r2SCAN + a Boltzmann size-effect model gives YCoGe2 (space group Cmcm) ((001)-oriented single crystal, current direction [100], completely diffuse boundary scattering at the surfaces) (remark: not checked against measurements; its bulk resistivity comes from a calculation that missed its lab check) an electrical resistivity at T = 295 K for a square cross-section interconnect line with 5 nm width of 39.0 micro-ohm cm, an electrical resistivity at T = 295 K for a square cross-section interconnect line with 10 nm width of 27.5 micro-ohm cm and an electrical resistivity at T = 295 K for a square cross-section interconnect line with 20 nm width of 22.0 micro-ohm cm.